DFT results

DFT (PBEsol) predicts that Be3ZnO4 (Amm2, #38) has a mh* (harmonic average over directions) of 1.305 m_0.

rev-vdW-DF2 gives GeSSe (P3m1, #156) a cell volume per atom of 21.4 Å3/atom.